First-principles data

With PBE0-D3(BJ)//ωB97X-D3(BJ), we obtain for the gas-phase dissociative ionization e⁻ + SiEt2Cl → SiEtCl⁺ + C2H5 + 2 e⁻ (remark: not checked against measurements) a minimum energy thermochemically required for the reaction at 0 K of 10.54 eV.

Calculations on the ionizing electron–MnBr(CO)₄ collision producing MnBr(CO)₃ + CO⁺ + 2e in the gas phase with PBE0-D3(BJ)//ωB97X-D3(BJ) (remark: not checked against measurements) yield a minimum energy thermochemically required for the reaction at 0 K of 15.13 eV.

Calculations on the electron-induced loss of a singly charged bromine cation from gas-phase AuBr₂ leaving neutral AuBr and 2 free electrons with B2GP-PLYP-D3(BJ)//ωB97X-D3(BJ) (remark: not checked against measurements) yield a minimum energy thermochemically required for the reaction at 0 K of 13.86 eV.

With r²SCAN-D4//ωB97X-D3(BJ), we obtain for the gas-phase dissociative electron attachment e⁻ + tmeda → (CH3)2NCHCH2N(CH3)2⁻ + H (parent molecule: tetramethylethylenediamine) (remark: not checked against measurements) a minimum energy thermochemically required for the reaction at 0 K of 3.73 eV.

Calculations on the gas-phase dissociative ionization e⁻ + ZrCpMe3 → ZrMe3⁺ + Cp + 2 e⁻ with r²SCAN-D4//ωB97X-D3(BJ) (remark: not checked against measurements) yield a minimum energy thermochemically required for the reaction at 0 K of 10.47 eV.

Calculations on the gas-phase dissociative electron attachment e⁻ + BH(OMe) → BH⁻ + OCH3 with B2GP-PLYP-D3(BJ)//ωB97X-D3(BJ) (remark: not checked against measurements) yield a minimum energy thermochemically required for the reaction at 0 K of 5.06 eV.

With PBE0-D3(BJ)//ωB97X-D3(BJ), we obtain for the gas-phase dissociative ionization e⁻ + SiCl2(OH) → SiCl2⁺ + OH + 2 e⁻ (remark: not checked against measurements) a minimum energy thermochemically required for the reaction at 0 K of 13.05 eV.

With r²SCAN-D4//ωB97X-D3(BJ), we obtain for the gas-phase dissociative ionization e⁻ + Ru(CO)3(py) → Ru(CO)2(py)⁺ + CO + 2 e⁻ (py: pyridine) (remark: not checked against measurements) a minimum energy thermochemically required for the reaction at 0 K of 8.31 eV.

With r²SCAN-D4//ωB97X-D3(BJ), we obtain for the gas-phase dissociative ionization e⁻ + BCl(NEtMe) → BCl + NEtMe⁺ (rearranged) + 2 e⁻ (remark: not checked against measurements) a minimum energy thermochemically required for the reaction at 0 K of 9.20 eV.

Calculations on the gas-phase dissociative electron attachment e⁻ + nHexNH2 → CH3CH2CH2CH2CH2CHNH2⁻ + H (parent molecule: hexylamine) with CCSD(T)//ωB97X-D3(BJ) (remark: not checked against measurements) yield a minimum energy thermochemically required for the reaction at 0 K of 4.13 eV.

With ωB97M-V//ωB97X-D3(BJ), we obtain for the gas-phase dissociative electron attachment e⁻ + SnEtCl3 → SnCl3 + C2H5⁻ (remark: not checked against measurements) a minimum energy thermochemically required for the reaction at 0 K of 3.02 eV.

With ωB97M-V//ωB97X-D3(BJ), we obtain for the gas-phase dissociative electron attachment e⁻ + Te(CF3)Cl → TeCl + CF3⁻ (remark: not checked against measurements) a minimum energy thermochemically required for the reaction at 0 K of 0.26 eV.

With PBE0-D3(BJ)//ωB97X-D3(BJ), we obtain for the electron-impact fragmentation of AlCl₂(SH) gas into the positive ion AlCl₂⁺ and the negative ion SH⁻ (remark: not checked against measurements) a minimum energy thermochemically required for the reaction at 0 K of 9.62 eV.

Calculations on the electron-induced fragmentation of a free Mo(PF₃) molecule into a singly charged molybdenum cation, neutral PF₃ and 2 outgoing electrons with PBE0-D3(BJ)//ωB97X-D3(BJ) (remark: not checked against measurements; a ground state's spin is unsure) yield a minimum energy thermochemically required for the reaction at 0 K of 7.37 eV.

Calculations on dissociative electron attachment to gas-phase ReOF₃ yielding ReOF₂⁻ + F with ωB97M-V//ωB97X-D3(BJ) (remark: not checked against measurements; a ground state's spin is unsure) yield a minimum energy thermochemically required for the reaction at 0 K of 2.36 eV.

Calculations on the gas-phase dissociative ionization e⁻ + AsCl2 → AsCl + Cl⁺ + 2 e⁻ with PBE0-D3(BJ)//ωB97X-D3(BJ) (remark: not checked against measurements) yield a minimum energy thermochemically required for the reaction at 0 K of 16.18 eV.